r2SCAN+rVV10 with HSE06 band edges gives Ge(111) on CaGeN2(110), coincidence cell 2 a valence band offset of Ge with respect to CaGeN2 of 2.10 eV and a conduction band offset of Ge with respect to CaGeN2 of -1.24 eV.
r2SCAN+rVV10 with HSE06 band edges predicts that InSb(100) on ScN(100) has a valence band offset of InSb with respect to ScN of 0.957 eV and a conduction band offset of InSb with respect to ScN of 0.123 eV.
r2SCAN+rVV10 with HSE06 band edges gives PbBrF(001) on PrOBr(001) (remark: 4f levels left out) a valence band offset of PbBrF with respect to PrOBr of -0.0135 eV and a conduction band offset of PbBrF with respect to PrOBr of -2.13 eV.
r2SCAN+rVV10 with HSE06 band edges gives GaAs(110) on KSmS2(10-14) (remark: 4f levels left out) a valence band offset of GaAs with respect to KSmS2 of 1.50 eV and a conduction band offset of GaAs with respect to KSmS2 of -0.284 eV.
r2SCAN+rVV10 with HSE06 band edges predicts that AlGaN2(110) [wurtzite (10-10)] on ZnSiN2(100), coincidence cell 2 has a valence band offset of AlGaN2 with respect to ZnSiN2 of -0.141 eV and a conduction band offset of AlGaN2 with respect to ZnSiN2 of -0.631 eV.
r2SCAN+rVV10 with HSE06 band edges predicts that BaSnO3(110) on BaZnF4(010) has a valence band offset of BaSnO3 with respect to BaZnF4 of 2.21 eV and a conduction band offset of BaSnO3 with respect to BaZnF4 of -2.37 eV.
r2SCAN+rVV10 with HSE06 band edges gives orthorhombic SrZrO3(010) on CsPbCl3(100) a valence band offset of SrZrO3 with respect to CsPbCl3 of -2.60 eV and a conduction band offset of SrZrO3 with respect to CsPbCl3 of 1.15 eV.
r2SCAN+rVV10 with HSE06 band edges gives SrCO3(001) on SrAu2O4(100) a valence band offset of SrCO3 with respect to SrAu2O4 of -0.928 eV and a conduction band offset of SrCO3 with respect to SrAu2O4 of 2.35 eV.